First-principles data

At the r2SCAN+rVV10 level, nickel manganese telluride (Ni2MnTe3) in No. 11 shows a states at the Fermi level per eV per atom of its element (Ni 3d) of 0.86, a states at the Fermi level per eV per atom of its element (Mn 3d) of 0.35, a states at the Fermi level per eV per atom of its element (Te 5s) of 0.012 and a states at the Fermi level per eV per atom of its element (Te 5p) of 0.48.